Computed values

- Pt2NiIn4 [R-3m, #166], (10-11)-oriented surface, 7.2 Å thick film: PBEsol density of states N(E) averaged over approximately E_F ± 0.2 eV 0.556 states/eV per atom
- LaRuNiGa2 [P4/nmm]: r2SCAN density of states N(E) averaged over approximately E_F ± 0.2 eV 0.708 states/eV per atom
- Ni3GaTe2 [P63/mmc, #194], freestanding sheet, 4-layer slab: LDA density of states N(E) averaged over approximately E_F ± 0.2 eV 0.641 states/eV per atom
- Pt5Al [C2/m, #12], (100)-oriented surface, 22.9 Å thick film: r2SCAN+SOC density of states N(E) averaged over approximately E_F ± 0.2 eV 0.734 states/eV per atom
- HfAuIn [Cmcm, #63]: PBEsol density of states N(E) averaged over approximately E_F ± 0.2 eV 0.392 states/eV per atom
- La3Pt2NiZnSn2 [Amm2, #38]: vdW-DF2 (remark: doubtful: the average over energy may be far from the value at the Fermi level itself, and can even change the other way) density of states N(E) averaged over approximately E_F ± 0.2 eV 0.610 states/eV per atom
- MnPt2Sn4 [R-3m]: PBEsol density of states N(E) averaged over approximately E_F ± 0.2 eV 0.384 states/eV per atom, near-E_F spin polarization -15.60 %, arithmetic mean of the Voigt and Reuss shear moduli 40.01 GPa, modulus of elasticity (Hill average) 106.1 GPa, single-crystal elastic constant C11 143.2 GPa, single-crystal elastic constant C12 79.23 GPa
- TaRh3 [P63/mmc, #194]: optB88-vdW density of states N(E) averaged over approximately E_F ± 0.2 eV 0.636 states/eV per atom
- CrFe2Pd8 [C2/m], (001) surface, 11.6 Å film: HSE06 (remark: not the ground state) density of states N(E) averaged over approximately E_F ± 0.2 eV 0.379 states/eV per atom, near-E_F spin polarization -33.43 %, maximum atom-resolved spin moment 3.804 Bohr magnetons
- Ni2AuZn [Pmmn, #59]: r2SCAN density of states N(E) averaged over approximately E_F ± 0.2 eV 0.831 states/eV per atom
- PtAl4Ge [P4/mmm, #123], (101)-oriented surface, 3.4 Å thick film: r2SCAN+SOC density of states N(E) averaged over approximately E_F ± 0.2 eV 0.285 states/eV per atom
- PdAu2 [R-3m, #166], (10-11)-oriented surface, 8.6 Å thick film: HSE06 (remark: doubtful) density of states N(E) averaged over approximately E_F ± 0.2 eV 0.273 states/eV per atom
- CaNiGe [P4/nmm, #129], (100)-oriented surface, 10.3 Å thick film: HISS density of states N(E) averaged over approximately E_F ± 0.2 eV 0.500 states/eV per atom
- Hf3TaNi2 [Fmm2, #42], (110)-oriented surface, 6.6 Å thick film: r2SCAN+rVV10 density of states N(E) averaged over approximately E_F ± 0.2 eV 1.009 states/eV per atom
- Ba8ZnGa2 [C2/m, #12], (110)-oriented surface, 11.0 Å thick film: HSE06 density of states N(E) averaged over approximately E_F ± 0.2 eV 0.845 states/eV per atom
- La2SbSe [R-3m]: HSE06 density of states N(E) averaged over approximately E_F ± 0.2 eV 0.350 states/eV per atom, average Fermi velocity 7.132 10⁵ m/s